DFT results

Cu3ZrTe4 (P-43m); r2SCAN+rVV10; imaginary dielectric function ε<sub>2</sub> (interband only) at 3 eV 11; imaginary dielectric function ε<sub>2</sub> (interband only) at 5 eV 7.6